formula; system; method; remark; harmonic wavenumber [cm-1]
amorphous SiO2 slab bearing 4.1 OH per square nanometer of surface; "gain peak (mostly the O-H stretch of hydrogen-bonded OH bonded to Si; the higher in wavenumber of 2 such) in the infrared difference spectrum (after less before, reacting groups only, field normal to the surface, 20 cm-1 line width) of the step O-H* + Si(nPr)(OMe)3 → O-Si(OMe)3* + C3H8, simulation cell of 1.5 nm²"; r²SCAN+rVV10; "such values missed their lab check in r2SCAN+rVV10; one small patch, and a learned potential made the glass; the product may have lower forms"; 3399